| crystal | system | method | remark | areal density of contacts between scandium in the film and titanium in the electrode [per nm²] | closest Sc(film)···Ti(electrode) contact [angstrom] | average Sc–Ti contact length (Sc in the film, Ti in the electrode) [angstrom] |
|---|---|---|---|---|---|---|
| wurtzite-type Al$_{0.67}$Sc$_{0.33}$N(0001) capacitor with Ti-terminated TiN(111) electrodes at zero bias | 8 cation planes thick, ordered alloy with zigzag chains of the rarer cation, rock-salt TiN strained to fit the film, abrupt single-domain model, with Pt in place of the metal of the electrode's first plane at its top interface, polarized toward the top interface, at the interface that the polarization points away from | r2SCAN+rVV10 | not checked against measurements; the electrode is strained by up to 5.6%; an electrode reconstructed | 14.5 | 2.70 | 3.19 |